Computed values

At the RPBE//r²SCAN+rVV10 level, the etch reaction CuO(s) + 2 HCl(g) + 2 PMe3(g) → CuCl2(PMe3)2(g) + H2O(g) of CuO(s) in P21/c (remark: only r2SCAN+rVV10 has a lab check's verdict; r2SCAN+rVV10 distorts this crystal's cell) shows a ΔE_overall per atom removed of -2.38 eV.